Task: estimate the HSE result for Ba2Ti3Se8 in C2/m.
Answer: theoretical least direct gap 1.10 eV and theoretical band gap with spin-orbit coupling 1.04 eV